DFT results

r2SCAN meta-GGA run on LaPdSi2 (space group Cmcm) finished: London penetration depth without defects in r2SCAN, with any correction for spin-orbit coupling = 53 nm, coherence length without defects in r2SCAN, with any correction for spin-orbit coupling = 1098 nm, product of λ and the phonons' mean square energy in r2SCAN, with any correction for spin-orbit coupling = 224 meV², logarithmic mean energy of the phonons that couple = 17.7 meV
r2SCAN meta-GGA run on BaNb₅O₈ (space group No. 83) finished: London penetration depth without defects in r2SCAN, with any correction for spin-orbit coupling = 100 nm, coherence length without defects in r2SCAN, with any correction for spin-orbit coupling = 1483 nm, product of λ and the phonons' mean square energy in r2SCAN, with any correction for spin-orbit coupling = 385 meV², logarithmic mean energy of the phonons that couple in r2SCAN, with any correction for spin-orbit coupling = 23.7 meV